Simulation summary

La4O (space group Pm-3m), -0.8% biaxial strain in the (110) plane by r²SCAN -> density ρ 6.832 g/cm3, average distance from each atom to its closest neighbor 2.799 Å, shortest O–X distance (X in the first shell) 2.579 Å, longest O–X distance (X = first-shell neighbor) 2.595 Å, (110) out-of-plane strain 0.487 %
cubic perovskite SrFeO3 (space group Pm-3m), +1.5% biaxial strain in the (110) plane by r²SCAN -> density ρ 5.551 g/cm3, average distance from each atom to its closest neighbor 2.077 Å, shortest O–X distance (X in the first shell) 1.920 Å, longest O–X distance (X = first-shell neighbor) 1.942 Å, (110) out-of-plane strain -0.867 %; vs measured: unstrained SrFeO3 (perovskite, Pm-3m): density 5.488 g/cm³ (from unit-cell volume)